Simulation summary

Crystal & Functional & Remark & eWF [eV] \\
\hline
Be3Sn/a-HfO2 interface & r2SCAN meta-GGA & a learned potential made the glass; this method failed a lab check: effective work function on HfO₂ & 3.458 \\